Computed values

| Compound | Space group | Theory | Remark | Formation energy [eV per atom] | measured |
|---|---|---|---|---|---|
| MnNiO2 | Fd-3m | PW91 | not the ground state; doubtful: it includes the strain energy of another functional's geometry | -0.91 | - |
| GeSb2S4 | R3m | DFT (LDA) | - | -0.30 | - |
| 2H-SiC | P63mc | PBE+D3(BJ) | - | -0.32 | SiC (phase not stated): formation enthalpy -65.3 kJ/mol (298 K) |
| NbSi3C2Ge2 | P3m1 | vdW-DF-cx | - | 0.15 | - |
| Pb2SnCd2S5 | R3m | PET-MAD-S 1.6 (machine-learned potential) | - | -0.66 | - |
| LuGe2TaO6 | P4/mmm | DFT-PBE | doubtful: it includes the strain energy of another functional's geometry | -1.83 | - |
| CoPt3Ni2Si3 | P3m1 | vdW-DF-C09 | doubtful: it includes the strain energy of another functional's geometry | -0.21 | - |
| GeCO4 | F-43m | DFT-PBEsol | - | -1.08 | - |
| W3NbS4Te4 | Pm | r2SCAN+D3(BJ) | - | -0.50 | - |
| Au3In4Sn2 | P3m1 | TPSS | - | -0.16 | - |
| TbMn2FeAl9 | C2/m | DFT-PBE | - | -0.34 | - |
| Ru6PbGe | P-6m2 | DFT-r2SCAN | doubtful: it includes the strain energy of another functional's geometry | 0.36 | - |
| Cs5SeCl3 | P-62m | DFT (LDA) | - | -1.58 | - |
| SCl6 | Im-3m | DFT (LDA) | doubtful: it includes the strain energy of another functional's geometry | -0.22 | - |
| InAlO3 | R32 | DFT-PBEsol | - | -2.32 | - |
| MgHfO3 | R3c | DFT-PBEsol | - | -3.21 | - |
| Cs2RbF3 | I4/mmm | DFT-PBE | - | -2.64 | - |
| SiGe | P3m1 | PET-OMat-S (machine-learned potential) | - | 0.03 | - |
| NdVO4 | I41/amd | PBE+U | - | -3.18 | - |
| C3Si5 | R3m | DFT-PBEsol | doubtful: it includes the strain energy of another functional's geometry | 0.20 | - |
| Na5LiF6 | P-3m1 | DFT-PBEsol | doubtful: it includes the strain energy of another functional's geometry | -2.71 | - |
| Sn2ZnO3 | P4/nmm | DFT-PBEsol | doubtful: it includes the strain energy of another functional's geometry | -1.25 | - |
| Ir4SiGe | P-6m2 | DFT-PBE | doubtful: it includes the strain energy of another functional's geometry | -0.06 | - |
| Al3PAs2 | I-4m2 | DFT-PBE | - | -0.53 | - |